Computed values

Formula; Space group; Theory; Calculated band gap with spin-orbit coupling [eV]
CoIr; Pmmn; DFT-r2SCAN; 0.00
rubidium bismuth plutonium selenide (Rb4BiPu3Se8); R-3m, rhombohedral; r2SCAN+rVV10; 0.74